low-cristobalite SiO2(101) (single-silanol coverage: 4.9 nm⁻²), band of the symmetric Sn-N stretch of N bonded to two C and Sn (mixed with the skeletal bend at N bonded to two C and Sn; one mode per cell) at the reacting site after the step O-SiMe3* + Sn(NMe2)4 → O-Sn(NMe2)3* + SiMe3(NMe2) (earlier: SiMe3(NMe2) binds at O-H and loses NMe2 as HNMe2), in-plane cell area of 1.6 nm² | PBEsol (remark: such values missed their lab check in r2SCAN+rVV10; the product may have lower forms) | harmonic wavenumber 476 cm-1